First-principles data

Q: What does vdW-DF-cx give for RhSn2 in I4/mcm?
A: The near-Fermi-level density of states (DOS, window half-width ≈ 0.2 eV) is 0.413 states/eV per atom.

Task: estimate the GGA-PBEsol result for AsO2SbSc2Zn2 in P4mm.
Answer: near-Fermi-level density of states (DOS, window half-width ≈ 0.2 eV) 0.278 states/eV per atom

Q: What does r²SCAN give for chromium monoboride (CrB) in Pnma?
A: The near-Fermi-level density of states (DOS, window half-width ≈ 0.2 eV) is 0.724 states/eV per atom.

Q: What does HSE give for AsBaNi in P-6m2?
A: The near-Fermi-level density of states (DOS, window half-width ≈ 0.2 eV) is 0.349 states/eV per atom, the mean Fermi velocity ⟨v_F⟩ is 6.565 10⁵ m/s, the polycrystalline shear modulus in the Voigt-Reuss-Hill approximation is 26.28 GPa, the Hill-averaged Young's modulus is 69.53 GPa, the elastic tensor component C11 is 105.7 GPa and the elastic tensor component C12 is 70.94 GPa.

Task: estimate the GGA-PBEsol result for LaNiCuSi2 in I-4m2.
Answer: near-Fermi-level density of states (DOS, window half-width ≈ 0.2 eV) 0.438 states/eV per atom, free-carrier plasma energy averaged over all directions 5.080 eV, bare in-plane plasma frequency ω_p,ab 4.712 eV, c-axis unscreened plasma energy 5.747 eV, ⟨ρλ⟩ (orientational average) 11.96 10⁻¹⁶ Ω m² and basal-plane ρλ 13.66 10⁻¹⁶ Ω m²

Task: estimate the vdW-DF2 result for Ru2RhNiAl4 in Pmm2 (-3% uniaxial strain along [100], other dimensions held) (remark: doubtful: the average over energy may be far from the value at the Fermi level itself, and can even change the other way).
Answer: near-Fermi-level density of states (DOS, window half-width ≈ 0.2 eV) 0.242 states/eV per atom

Task: estimate the AM05 result for ordered In0.25Al0.75As in I4/mmm.
Answer: near-Fermi-level density of states (DOS, window half-width ≈ 0.2 eV) 0.481 states/eV per atom

Q: What does LAK give for NZr2 in P4_2/mnm?
A: The near-Fermi-level density of states (DOS, window half-width ≈ 0.2 eV) is 0.423 states/eV per atom.